With GGA-PBEsol, we obtain for Co2P2TiV (P-4m2) a transverse acoustic velocity vT in polycrystalline form of 4.010 km s⁻¹ and an elastic-constant Debye temperature TD of 570.2 K.